When GeB4Se4 [I-4] is calculated with r2SCAN+rVV10, the theoretical density is 5.12 g/cc, the energy above the convex hull of competing phases is 192 meV/atom and the cohesive energy is 4.50 eV atom⁻¹.